Computed values

compound & symmetry & functional & ΔH$_{f}$ [eV per atom] \\
\hline
SrZnSn intermetallic & #194 & DFT-HSE06 & -0.58 \\
SbNS & #14 & optB88-vdW & -0.17 \\
SrIr5 & P6/mmm & PET-OMat-S (machine-learned potential) & 0.04 \\
potassium gold sulfide KAuS$_{2}$ & #127 & SevenNet-0 (machine-learned potential) & -0.58 \\
ordered Mg$_{0.25}$Zn$_{0.75}$Se$_{0.25}$Te$_{0.75}$ & #25 & DFT-r2SCAN & -0.76 \\
barium lutetium bismuth oxide Ba$_{2}$LuBiO$_{6}$ & #148 & DFT-PBEsol & -2.51 \\
scandium palladium silicide ScPdSi & #62 & PET-OMAD-S (machine-learned potential) & -1.07 \\
CuIn3As2Se2 & P-4m2 & DFT-r2SCAN & -0.47 \\